r2SCAN+rVV10 with HSE06 band edges predicts that Ru(0001) in contact with ScPO$_{4}$(100) has a φ$_{Bn}$ of 2.40 eV.
r2SCAN with HSE06 band edges predicts that the interface between HfSi and Si(001), with segregated Au (remark: this method failed its lab check) has a φ$_{Bn}$ of 0.56 eV and a φ$_{Bp}$ of 0.56 eV.
r2SCAN with HSE06 band edges gives the interface between Bi and AlGaSb$_{2}$(001) (remark: this method failed a lab check: a barrier's change between two contacts on one III–V crystal; this method failed a lab check: a barrier's change between two nitrides or other such compounds on Si or Ge) a φ$_{Bn}$ of 0.56 eV and a φ$_{Bp}$ of 0.29 eV.
r2SCAN with HSE06 band edges gives YCu2 on SiGe(110) (remark: this method failed its lab check) a φ$_{Bn}$ of 0.54 eV and a φ$_{Bp}$ of 0.49 eV.
r2SCAN+rVV10 with HSE06 band edges gives Pa(110)/MgAl$_{2}$O$_{4}$(111) (remark: this method failed a lab check: a barrier's change between two metals on one substrate) a φ$_{Bn}$ of 2.10 eV and a φ$_{Bp}$ of 5.17 eV.
r2SCAN+rVV10 with HSE06 band edges predicts that Fe(110) in contact with Bi$_{2}$O$_{3}$(010) has a φ$_{Bn}$ of 1.13 eV.
r2SCAN with HSE06 band edges predicts that the interface between V$_{5}$Si$_{3}$ and Si(110), with segregated B (remark: this method failed its lab check) has a φ$_{Bn}$ of 0.53 eV and a φ$_{Bp}$ of 0.59 eV.
r2SCAN with hybrid band edges gives a GaN channel with an a-Zr$_{0.6}$La$_{0.4}$O$_{1.1}$N$_{0.47}$ dielectric (remark: a learned potential made the glass; this method failed a lab check: barrier for electrons) a conduction-band offset ΔE$_{c}$ (Zr$_{0.6}$La$_{0.4}$O$_{1.1}$N$_{0.47}$ relative to GaN) of 1.148 eV.
r2SCAN with HSE06 band edges predicts that the interface between MoRh$_{3}$ and Ge(110) (remark: this method failed its lab check) has a φ$_{Bn}$ of 0.70 eV and a φ$_{Bp}$ of -0.04 eV.
r2SCAN+rVV10 with HSE06 band edges predicts that Zn(0001)/CoAsS(010) (remark: this method failed a lab check: a barrier's change between two metals on one substrate) has a φ$_{Bn}$ of 0.63 eV and a φ$_{Bp}$ of 1.15 eV.
r2SCAN+rVV10 with HSE06 band edges predicts that Mo$_{5}$Si$_{3}$(110)/CrSBr(001) (remark: this method failed a lab check: a barrier's change between two metals on one substrate) has a φ$_{Bn}$ of 0.35 eV and a φ$_{Bp}$ of 1.38 eV.
r2SCAN with HSE06 band edges gives VCoSi on GaAs(001) (remark: this method failed its lab check) a φ$_{Bn}$ of 0.73 eV and a φ$_{Bp}$ of 0.50 eV.
r2SCAN with HSE06 band edges predicts that YH2 on AlN(0001) (remark: this method failed its lab check) has a φ$_{Bn}$ of 1.41 eV and a φ$_{Bp}$ of 4.20 eV.
r2SCAN with HSE06 band edges gives Au2Ga on AlAs(001) (remark: this method failed its lab check) a φ$_{Bn}$ of 1.12 eV and a φ$_{Bp}$ of 0.87 eV.
r2SCAN+rVV10 with HSE06 band edges predicts that Sn(100)/ε-GaSe(0001) (remark: this method failed a lab check: a barrier's change between two metals on one substrate) has a φ$_{Bn}$ of 0.56 eV and a φ$_{Bp}$ of 1.22 eV.
r2SCAN+rVV10 with HSE06 band edges predicts that ScAs(100)/K$_{3}$P(10$\bar{1}$1) (remark: this method failed a lab check: a barrier's change between two metals on one substrate) has a φ$_{Bn}$ of 0.47 eV and a φ$_{Bp}$ of 0.40 eV.